DFT results

DFT-HSE06 run on cubic Y2O3 (space group Ia-3), Hf on Y's site next to Zr on Y's site, charge +1, spin 1/2, on the Y site with 6 O at a mean 2.28 Å and the Y site with 6 O at a mean 2.28 Å, about C1 symmetry, nucleus: O with 4 Y at 2.23 to 2.30 Å, 4.45 Å from the atom with the most spin finished: p-orbital spin population in the atom's PAW sphere = 0.012 electrons
DFT-HSE06 run on gallium(III) nitride (GaN), manganese–arsenic complex (Mn_Ga–As_N), charge +2, spin 1, about C3v symmetry, nucleus: N with 1 Mn at 1.81 Å and 3 Ga at 2.01 to 2.03 Å, 1.81 Å from the atom with the most spin, mean of 3 alike finished: p-orbital spin population in the atom's PAW sphere = -0.083 electrons
DFT-HSE06 run on zincblende boron nitride, magnesium–carbon complex (Mg_B–C_B), charge -1, spin 1/2, about C1 symmetry, nucleus: N with 1 C at 1.40 Å, 2 B at 1.50 to 1.54 Å and 1 Mg at 1.84 Å, 1.4 Å from the atom with the most spin (remark: this charge is never the stable one) finished: p-orbital spin population in the atom's PAW sphere = -0.006 electrons
DFT-HSE06 run on α-Al2O3 (space group R-3c), Hf on Al's site next to N on O's site, charge +1, spin 1/2, about C1 symmetry, nucleus: O with 4 Al at 1.87 to 2.01 Å, 2.73 Å from the atom with the most spin finished: p-orbital spin population in the atom's PAW sphere = 0.015 electrons